First-principles data

With LDA + Landauer transport, we obtain for substitutional Co on the Al site at the Σ7(321)[-111] symmetric tilt grain boundary in CsCl-type NiAl (3.26 at/nm² of solute) (remark: the same calculation in r2SCAN missed its lab check on pure metals' clean boundaries; the functionals differ widely on the added resistance; what a magnetic solute adds depends strongly on the functional; may not be converged) a specific resistance of one spin channel alone (spin up) of 1.47 fΩ m² and a specific resistance of one spin channel alone (spin down) of 1.73 fΩ m².
With ωB97M-V/C-PCM//B3LYP-D4, we obtain for aqueous HO2⁻ etching of the Ta-N bond in TaO(OH)2-NHTaO(OH)2, the O-O bond of the etchant unbroken (cluster model of oxidised TaN_x surfaces) (3 extra explicit H2O, [etchant] = 1 M, incoming ligand coordinates to the metal first) (remark: this method missed its lab check; the change with temperature is unreliable; the metal has fewer neighbors than in many solids, so may react far more easily than its film; the metal may hold too few waters; ωB97M-V's barriers on metals are below measured ones; forms with a further bridge, which can be much lower, were left out) a log10 of the Eyring rate per bond in s⁻¹ (80 °C, 1 mol/L of etchant) of 3.8.
With RPBE//rev-vdW-DF2, we obtain for the reaction Ir(MeCp)(cod)* → Ir(cyclo[CCH2CH2CHCHCH2CH2CH])(MeCp)* + H* on Ir(211) (cod: 1,5-cyclooctadiene) (remark: an adsorbate's ring lies on the surface, and has nearly left its metal) an activation barrier from the adsorbed reactant of 0.38 eV.
With HSE06, we obtain for a silicon vacancy near the interface of SiO2 with the two polar faces of 4H-SiC in model 4 (6.4 Å into the 4H-SiC from interface 2, the C face, (000-1), of 4H-SiC against SiO2, at a site bonded to 4 C, Fermi level at the VBM of 4H-SiC, against Si) (remark: one site in one model; the defect moves or rebonds away from this site; not checked against measurements) a formation energy (charge +2) of 4.11 eV and a formation energy (charge +1) of 5.35 eV.
With LAK ΔSCF on r²SCAN geometries, we obtain for an O atom (of a hydroxyl; neighbours In at 2.19 Å (which has 6 O), In at 2.39 Å (6 O), In at 2.42 Å (6 O); H at 0.972 Å; 0.97 Å from the defect) at interstitial H (charge -1; as a hydroxyl; nearest metals In at 2.5 Å, In at 2.6 Å, In at 2.7 Å, In at 2.7 Å and In at 3.0 Å) in a-InGaZnO (In:Ga:Zn = 10:1:1) (remark: a learned potential made the glass; it may ionize in a larger cell; metals trap two of the electrons, and in HSE06 such forms are almost never as stable as charge +1; includes a lasting rearrangement of the glass; without the cell's charged background, about 0.2 eV higher per unit of positive charge) a core-level O 1s binding-energy shift (relative to its element's mean in the defect-free film) of 1.17 eV.
Calculations on Re diffusing by the vacancy mechanism in cubic tungsten (W) (Pm-3n) (W-site substitutional–vacancy pair, vacancy also on the W site) with RPBE on r²SCAN geometries (remark: not checked against measurements) yield a migration barrier (along [100]) of 3.00 eV, a upper bound on the migration barrier (in all three dimensions) of 3.21 eV, a top of the highest hop in which the guest moves (above the lowest guest-vacancy pair) of 2.96 eV and a solute-vacancy binding energy (positive if they attract) of 0.08 eV.
With BEEF-vdW on rev-vdW-DF2 geometries, we obtain for an ordered monolayer of the alkene C8H8 (Si-H* + R-CH=CH2 → Si-CH2CH2R*, R = phenyl) on H-capped Si(110) (every first-layer Si bearing a single H) (remark: not checked against measurements; a small difference, which magnifies errors) a reaction energy per added molecule (on going from 3.19 to 4.79 per nm², negative if favourable) of -0.9 eV.
With PBEsol on HSE06 geometries, we obtain for Cl on O's site in cubic Y2O3 (Ia-3) (charge -1, spin 1, about C1 symmetry, nucleus: Y with 6 O at 2.23 to 2.38 Å, 3.47 Å from the atom with the most spin) (remark: hardly checked against measurements for such a metal; the orbital term is left out, and may be large; the isotropic part lacks core polarization) an isotropic ⁸⁹Y hyperfine coupling a of -9.53 MHz and an axial ⁸⁹Y hyperfine coupling b (A∥ = a + 2b) of -1.20 MHz.